First-principles data

With HSE, we obtain for near-interfacial V_O defect with one S atom added, a-HfO2 on a-SiO2 (z = 0.3 Å into amorphous HfO2, with z = 0 at interface 1) (remark: one site in one model; this method missed its lab check) an isotropic S-33 hyperfine coupling of the atom with the most spin (charge state +3) of 55.5 MHz.